First-principles data

Au3Zn3Rh4Y6 (Amm2, orthorhombic) by r2SCAN => average distance from Zn to its 10 nearest neighbors 2.999 Å